Calculated properties

| formula | symmetry | case | theory | remark | result |
|---|---|---|---|---|---|
| monoclinic Mo₂ReSSe₅ | Cm | freestanding sheet, 2 layers thick | r2SCAN+D3(BJ) | - | cleaving energy 0.5 J/m^2 |
| monoclinic V₃Co₇ | C2/m | - | MACE-MPA-0 (machine-learned potential) | - | lowest optical-branch frequency at the BZ center (negative for an imaginary mode) 118.7 cm-1 |
| orthorhombic Mg₃Y₃Hg₃TlIn₂ | Imm2 | - | DFT-LDA | doubtful: it includes the strain energy of another functional's geometry | excess enthalpy over a mechanical mixture of F4̄3m MgYHgTl and F4̄3m MgYHgIn -0.098 meV/atom |
| orthorhombic Sc₂InAl₃N₆ | Pmm2 | substitutional Zn impurity at the Al site (Zn_{Al}) (site 3 of 3), 1 out of 12 | DFT (r2SCAN) | - | total spin magnetic moment of the cell 1 μ_B; max. atomic spin moment m_s 0.170 μ_B |
| hexagonal TiMoS₂Te₂ | P6̄m2 | substitutional Sb impurity at the Mo site (Sb_{Mo}), 1 out of 4 | DFT-LDA | - | average DOS within approximately ±0.4 eV of the Fermi level 0.583 states/eV per atom |
| cubic Cr₂Rh | Fd3̄m | substitutional vanadium impurity at the Cr site, 1 out of 16 | DFT (r2SCAN) | - | unit-cell parameter a 6.639 Å; average distance from the dopant site to its 6 nearest neighbors 2.372 Å; relative change in mean atomic volume 0.554 % |
| cubic MoC | - | - | MS-B86bl | - | average volume per atom 10 Å^3/atom |
| tetragonal TaFeGa₅ | P4/mmm | - | PET-OMat-S (machine-learned potential) | - | average volume per atom 16 Å^3/atom |
| stannite Cu₂ZnGeSe₄ | I4̄2m | substitutional Sb impurity at the Se site (Sb_{Se}), 1 out of 16 | r2SCAN+D3(BJ)+SOC | doubtful: it includes the strain energy of another functional's geometry | energy of substitution 1.4 eV |
| tetragonal La₂GaSb₄ | P4̄m2 | neutral B interstitial (Bᵢ), 28 atoms/cell | optB88-vdW | - | average DOS within approximately ±0.4 eV of the Fermi level 0.405 states/eV per atom |
| tetragonal Zr₂AuGe₂ | P4/mbm | - | hybrid DFT (HSE06) | doubtful: it includes the strain energy of another functional's geometry | enthalpy of formation -0.7 eV per atom |
| monoclinic BaPb₃O₄ | Pm | - | vdW-DF-C09 | doubtful: it includes the strain energy of another functional's geometry | enthalpy of formation -1.7 eV per atom |